Computed values

According to r2SCAN with HSE06 band edges, Co replacing Zr in orthorhombic Zr2WO12P2 (remark: further charges may be stable) has a N_unpaired (q = +1) of 4, a N_unpaired (q = 0) of 5, a N_unpaired (q = -1) of 4 and a N_unpaired (q = -2) of 3.
According to r2SCAN with HSE06 band edges, a Ca antisite on the Bi site in Ca2BiO6As [Cmc21] has a N_unpaired (q = +2) of 1, a N_unpaired (q = +1) of 0.00, a N_unpaired (q = 0) of 1 and a N_unpaired (q = -1) of 0.00.
At the r2SCAN+rVV10 with HSE06 band edges level, Zr replacing La in GaCuLa2Se5 [Cmc21] (4a site at (0, 0.12, 0)) (remark: further charges may be stable) shows a N_unpaired (q = +1) of 0.00 and a N_unpaired (q = 0) of 1.
According to r2SCAN+rVV10 with HSE06 band edges, the Ga self-interstitial in GaIn2F5 [C2/c] has a N_unpaired (q = +3) of 0.00, a N_unpaired (q = +1) of 0.00, a N_unpaired (q = 0) of 1 and a N_unpaired (q = -1) of 0.00.
At the r2SCAN with HSE06 band edges level, Mg replacing Y in Ti3Y4GeO14 [R-3m] (3a site at (0, 0, 0)) shows a N_unpaired (q = +2) of 1, a N_unpaired (q = +1) of 0.00, a N_unpaired (q = 0) of 1 and a N_unpaired (q = -1) of 0.00.
According to r2SCAN with HSE06 band edges, an In-site vacancy in AlInN2 [Pmc21] has a N_unpaired (q = +3) of 0.00, a N_unpaired (q = +1) of 0.00, a N_unpaired (q = 0) of 3, a N_unpaired (q = -1) of 2 and a N_unpaired (q = -2) of 1.
At the r2SCAN with HSE06 band edges level, the B self-interstitial in PbB4O7 [Pmn21] (remark: further charges may be stable) shows a N_unpaired (q = +3) of 0.00, a N_unpaired (q = +2) of 1 and a N_unpaired (q = +1) of 0.00.
At the r2SCAN with HSE06 band edges level, interstitial O in Zn4B6O13 [I-43m] shows a N_unpaired (q = +1) of 1, a N_unpaired (q = 0) of 0.00, a N_unpaired (q = -1) of 1 and a N_unpaired (q = -2) of 0.00.